Calculations on GaSb in F$\bar{4}$3m, No. 216 (strained along the (110) plane normal, no lateral cell relaxation) with r2SCAN yield a longitudinal modulus (at small strain) of 104 GPa.

Calculations on TiAl in P4/mmm (L10 structure, in uniaxial strain normal to (110), lateral lattice held) with r2SCAN yield a longitudinal modulus (at small strain) of 213 GPa.